Simulation summary

Zn2ZrO4 (space group Pc, no. 7) | r²SCAN | density ρ 5.87 g/cm3 | E_compound − E_competing phases 33 meV/atom
MoMn3AlAs4 (space group Pmn21, no. 31) | r²SCAN+rVV10 | density ρ 6.20 g/cm3 | E_compound − E_competing phases 116 meV/atom | cohesive energy per atom 3.94 eV atom⁻¹ | Fermi-level density of states 0.41 per eV per atom
ZnZrN (space group Pmma, no. 51) | r²SCAN | density ρ 7.38 g/cm3 | E_compound − E_competing phases 45 meV/atom | cohesive energy per atom 5.24 eV atom⁻¹ | Fermi-level density of states 0.27 per eV per atom
Cu5O7 (space group C2/c, no. 15) | r²SCAN | density ρ 6.00 g/cm3 | cohesive energy per atom 3.90 eV atom⁻¹ | Fermi-level density of states 0.261 per eV per atom